DFT results

Fr2NaTlCl6 (Fm-3m), Hg substituting for Na, 1 in 4; HSE06; calculated largest spacing between adjacent energy levels near the Fermi level: 2.017 eV; calculated occupied-unoccupied gap: 0.000 eV